Simulation summary

| formula | symmetry | functional | result |
|---|---|---|---|
| rhombohedral Zn₄SnSSe₄ | R3m | HSE06 | average electron effective mass 0.82 m_0 |
| NbW3TiC5 | P3m1 | PET-OMat-S (machine-learned potential) | formation enthalpy -0.19 eV/atom |